- Cu2MoTe4 [I-42m], gap: HSE06, wavelength: 589, thickness: 500: r²SCAN with independent particles and HSE06's gap ion-clamped dielectric constant within the independent-particle approximation (IPA) 11.80
- γ-tin difluoride [P4_12_12]: r²SCAN+rVV10 with independent particles and HSE06's gap ion-clamped dielectric constant within the independent-particle approximation (IPA) 3.41, Abbe's number 20.7, spread of the absorption onset energy E_onset between polarisations 0.00 eV, α at λ = 589 nm 0.00 per μm
- Ba2FeH6 [Fm-3m]: r²SCAN with independent particles and r²SCAN's gap ion-clamped dielectric constant within the independent-particle approximation (IPA) 4.56, spread of the absorption onset energy E_onset between polarisations 0.00 eV
- magnesium indium telluride [P-42m]: r²SCAN with independent particles and rev-vdW-DF2's gap ion-clamped dielectric constant within the independent-particle approximation (IPA) 9.62, spread of the absorption onset energy E_onset between polarisations 0.13 eV
- Rb2Te2 [Pbam]: r²SCAN+rVV10 with independent particles and HSE06's gap ion-clamped dielectric constant within the independent-particle approximation (IPA) 5.66, spread of the absorption onset energy E_onset between polarisations 1.09 eV, maximum theoretical power conversion efficiency (PCE) of a solar absorber layer 30 nm thick 9.1 %, α at λ = 589 nm 0.19 per μm
- Li3Cu2In5O10 [P2/m]: an independent-particle absorption spectrum (r²SCAN, shifted to HSE06's gap) ion-clamped dielectric constant within the independent-particle approximation (IPA) 3.86, long-wavelength birefringence in the independent-particle approximation 0.136, n(0) (IPA) 1.97, spread of the absorption onset energy E_onset between polarisations 0.89 eV, theoretical absorption onset relative to the band gap 2.28 eV
- InGaCl4 [Pnna]: r²SCAN+rVV10 with independent particles and HSE06's gap ion-clamped dielectric constant within the independent-particle approximation (IPA) 3.51, Abbe's number 22.7, spread of the absorption onset energy E_onset between polarisations 0.27 eV, α at λ = 589 nm 0.00 per μm
- cubic dimagnesium germanide: r²SCAN with independent particles and G0W0's gap ion-clamped dielectric constant within the independent-particle approximation (IPA) 12.55, spread of the absorption onset energy E_onset between polarisations 0.00 eV [lab value: electronic permittivity = 13.9]
- KAlH2F2 [P4/mmm], gap: HSE06, wavelength: 589, thickness: 500: r²SCAN+rVV10 with independent particles and HSE06's gap ion-clamped dielectric constant within the independent-particle approximation (IPA) 2.30
- Ba2S3 [Ibam]: an independent-particle absorption spectrum (r²SCAN+rVV10, shifted to HSE06's gap) ion-clamped dielectric constant within the independent-particle approximation (IPA) 4.32, Abbe's number 14.9, spread of the absorption onset energy E_onset between polarisations 0.56 eV, theoretical absorption onset relative to the band gap 0.25 eV
- Cd2ZnO3 [Cmc2_1]: r²SCAN with independent particles and r²SCAN's gap ion-clamped dielectric constant within the independent-particle approximation (IPA) 6.46, spread of the absorption onset energy E_onset between polarisations 0.15 eV
- alpha-caesium tin bromide: r²SCAN+rVV10 with independent particles and HSE06's gap ion-clamped dielectric constant within the independent-particle approximation (IPA) 6.53, spread of the absorption onset energy E_onset between polarisations 0.00 eV, α at λ = 589 nm 13.82 per μm
- CsSnCl3 [Cmcm]: r²SCAN+rVV10 with independent particles and HSE06's gap ion-clamped dielectric constant within the independent-particle approximation (IPA) 4.01, Abbe's number 10.3, spread of the absorption onset energy E_onset between polarisations 0.89 eV, maximum theoretical power conversion efficiency (PCE) of a solar absorber layer 500 nm thick 2.6 %, α at λ = 589 nm 0.00 per μm
- tin hexaselenohypodiphosphate [P2_1/c]: r²SCAN+rVV10 with independent particles and HSE06's gap ion-clamped dielectric constant within the independent-particle approximation (IPA) 9.91, spread of the absorption onset energy E_onset between polarisations 0.35 eV, maximum theoretical power conversion efficiency (PCE) of a solar absorber layer 500 nm thick 19.3 %, α at λ = 589 nm 1.84 per μm
- SnAs2Te3I2 [R-3m]: r²SCAN+rVV10 with independent particles and HSE06's gap ion-clamped dielectric constant within the independent-particle approximation (IPA) 24.26, spread of the absorption onset energy E_onset between polarisations 0.12 eV, α at λ = 589 nm 75.68 per μm
- SnWO4 [C2/c]: r²SCAN+rVV10 with independent particles and HSE06's gap ion-clamped dielectric constant within the independent-particle approximation (IPA) 5.48, Abbe's number 11.2, spread of the absorption onset energy E_onset between polarisations 0.41 eV, maximum theoretical power conversion efficiency (PCE) of a solar absorber layer 500 nm thick 2.5 %, α at λ = 589 nm 0.00 per μm
- RbP4N7 [Pnma]: r²SCAN with independent particles and HSE06's gap ion-clamped dielectric constant within the independent-particle approximation (IPA) 3.80, Abbe's number 47.6, spread of the absorption onset energy E_onset between polarisations 0.37 eV, α at λ = 589 nm 0.00 per μm
- In2ZrCl6 [Fm-3m], gap: HSE06, wavelength: 589, thickness: 500: r²SCAN+rVV10 with independent particles and HSE06's gap ion-clamped dielectric constant within the independent-particle approximation (IPA) 4.33
- Cu2Ga3Se4Br3 [Pm], gap: HSE06, wavelength: 589, thickness: 500: r²SCAN+D4 with independent particles and HSE06's gap ion-clamped dielectric constant within the independent-particle approximation (IPA) 5.12
- RhVO4 [I41md], gap: own, wavelength: 589, thickness: 500: r²SCAN with independent particles and r²SCAN's gap ion-clamped dielectric constant within the independent-particle approximation (IPA) 16.67
- CuGa5Ti2O12 [Pbam]: r²SCAN with independent particles and HSE06's gap ion-clamped dielectric constant within the independent-particle approximation (IPA) 4.23, spread of the absorption onset energy E_onset between polarisations 0.05 eV, maximum theoretical power conversion efficiency (PCE) of a solar absorber layer 500 nm thick 3.8 %, α at λ = 589 nm 0.00 per μm
- Hg3TiMoO2F8 [Pc]: r²SCAN with independent particles and HSE06's gap ion-clamped dielectric constant within the independent-particle approximation (IPA) 4.01, Abbe's number 7.8, spread of the absorption onset energy E_onset between polarisations 0.09 eV, α at λ = 589 nm 0.00 per μm
- Li4CaSn4Te7 [P-3m1]: r²SCAN+rVV10 with independent particles and HSE06's gap ion-clamped dielectric constant within the independent-particle approximation (IPA) 14.29, spread of the absorption onset energy E_onset between polarisations 0.12 eV, maximum theoretical power conversion efficiency (PCE) of a solar absorber layer 30 nm thick 13.9 %, α at λ = 589 nm 22.88 per μm
- CsTaMoO6 [Ima2]: r²SCAN with independent particles and G0W0's gap ion-clamped dielectric constant within the independent-particle approximation (IPA) 4.44, Abbe's number 20.0, spread of the absorption onset energy E_onset between polarisations 0.03 eV, α at λ = 285 nm 0.00 per μm